Simulation summary

| Crystal | Symmetry | System | observed | Theory | Remark | Surface formation energy [J m⁻²] |
|---|---|---|---|---|---|---|
| TiNbGe2Si2 | C2, #5 | (100) surface plane, thickness t = 6.4 Å | - | GGA-PBE | doubtful: it includes the strain energy of another functional's geometry | 1.66 |
| Mg3STe2 | P3m1, #156 | (11-20) surface plane, thickness t = 6.5 Å | - | r2SCAN meta-GGA | doubtful: it includes the strain energy of another functional's geometry | 0.40 |
| AuCd-type MoIr | - | (001) surface plane, thickness t = 9.7 Å | - | PET-MAD-S 1.6 (machine-learned potential) | - | 2.69 |
| Ag | R-3m | (0001) surface, 14.2 Å film | Ag (Fm-3m): mean surface energy = 1.14 J/m² | EAM (force field) | - | 0.62 |
| RbScO2 | R-3m, #166 | (11-20) surface plane, thickness t = 8.0 Å | - | PET-MAD-S 1.6 (machine-learned potential) | - | 0.94 |
| BaLu2Zr | P-6m2 | (11-20) surface, 3.5 Å film | - | PET-OMAD-S (machine-learned potential) | - | 0.93 |
| InGa2Al2Sb5 | Imm2 | (100) surface, 8.9 Å film | - | GGA-PBE | - | 0.46 |
| In2GaTe2Se | P3m1, #156 | (11-20) surface plane, thickness t = 4.2 Å | - | PET-OMAD-S (machine-learned potential) | - | 0.24 |
| Si2CGe | P63mc, #186 | (11-20) surface plane, thickness t = 5.1 Å | - | PET-OMat-S (machine-learned potential) | - | 0.58 |
| MnFeNi2 | I-4m2 | (100) surface, 7.1 Å film | - | r2SCAN meta-GGA | doubtful: it includes the strain energy of another functional's geometry | 2.22 |
| tetragonal barium peroxide | - | (001) surface plane, thickness t = 3.5 Å | - | PW91 | - | 0.30 |
| CoNi2Si6 | I4/mmm, #139 | (100) surface plane, thickness t = 7.6 Å | - | GGA-PBEsol | - | 1.63 |
| Ni2CuAl | Pmm2, #25 | (110) surface plane, thickness t = 8.3 Å | - | PET-OMat-S (machine-learned potential) | - | 1.51 |
| FeAs4 | C2/c | (001) surface, 8.9 Å film | - | LDA+U | doubtful: it includes the strain energy of another functional's geometry | 1.07 |
| alpha-lithium nitride | - | (11-20) surface plane, thickness t = 12.6 Å | - | PET-MAD-S 1.6 (machine-learned potential) | - | 0.89 |
| manganese disulfide (MnS2) | Pa-3, #205 | (001) surface plane, thickness t = 8.3 Å | - | PET-OMat-S (machine-learned potential) | - | 0.92 |
| VWN2 | Imm2, #44 | (100) surface plane, thickness t = 9.8 Å | - | r2SCAN meta-GGA | - | 2.78 |
| ScNi2Si2 | I4/mmm, #139 | (100) surface plane, thickness t = 7.6 Å | - | GGA-PBEsol | doubtful: it includes the strain energy of another functional's geometry | 2.12 |
| PdTeSe | P3m1, #156 | (11-20) surface plane, thickness t = 3.9 Å | - | GGA-PBEsol | - | 0.57 |
| Ni3In2Sb2 | C2/m | (001) surface, 15.4 Å film | - | PET-OMat-S (machine-learned potential) | - | 0.88 |
| SrGaAl2Si | P-3m1 | (11-20) surface, 4.2 Å film | - | GGA-PBE | - | 0.76 |
| α-molybdenum diboride | P6/mmm, #191 | (11-20) surface plane, thickness t = 10.6 Å | - | r2SCAN+SOC | doubtful: it includes the strain energy of another functional's geometry | 2.23 |
| RuNiSi4 | P4/mmm, #123 | (101) surface plane, thickness t = 15.9 Å | - | DFT-LDA | doubtful: it includes the strain energy of another functional's geometry | 1.34 |
| Hf3CN2 | P-3m1, #164 | (10-10) surface plane, thickness t = 8.4 Å | - | PET-OMat-S (machine-learned potential) | - | 2.52 |
| PbCdTe2 | R-3m | (11-20) surface, 4.4 Å film | - | r2SCAN meta-GGA | doubtful: it includes the strain energy of another functional's geometry | 0.15 |
| Al4GeO8 | C2/m, #12 | (001) surface plane, thickness t = 15.2 Å | - | GGA-PBE | - | 1.40 |
| FeB-type hafnium monosilicide | - | (010) surface plane, thickness t = 7.5 Å | - | GGA-PBEsol | - | 2.10 |
| CoNiSi4 | R-3m | (11-20) surface, 3.7 Å film | - | PET-OMat-S (machine-learned potential) | - | 1.45 |
| rock-salt ScP | Fm-3m | (110) surface, 11.3 Å film | - | MACE-MPA-0 (machine-learned potential) | - | 1.52 |
| ZrPtSi | Pnma, #62 | (001) surface plane, thickness t = 3.8 Å | - | GGA-PBEsol | - | 2.33 |
| barium tritelluride (BaTe3) | P-421m, #113 | (100) surface plane, thickness t = 4.0 Å | - | GGA-PBE | doubtful: it includes the strain energy of another functional's geometry | 0.29 |
| Ta3CN2 | Amm2, #38 | (010) surface plane, thickness t = 9.0 Å | - | PET-MAD-S 1.6 (machine-learned potential) | - | 3.49 |